crystal & symmetry & system & theory & remark & mean density of states in a window of roughly ±0.2 eV centred on E$_{F}$ [states/eV per atom] \\
\hline
TiVSi$_{4}$ & F222 & (110) face, film thickness 4.1 Å & GGA-PBE & doubtful & 0.756 \\
NiAl$_{4}$ & I4/m & (110) face, film thickness 4.3 Å & GGA-PBE & - & 0.714 \\
dhcp aluminium & - & (0001) face, film thickness 6.9 Å & GGA-PBE & doubtful & 0.291 \\
LaGa$_{2}$ & - & (10$\bar{1}$1) surface slab, thickness t ≈ 9 Å & GGA-PBE & - & 0.682 \\